DFT results

tetragonal CuAu3Sc4 (P4/mmm, tetragonal)
functional: MACE-MPA-0 (machine-learned potential)
remark: without LO-TO splitting
highest phonon wavenumber at q = 0 (without LO–TO splitting): 197 cm-1

CSe2 (P42/mnm), at 2 GPa
functional: rVV10
remark: without LO-TO splitting
highest phonon wavenumber at q = 0 (without LO–TO splitting): 1229 cm-1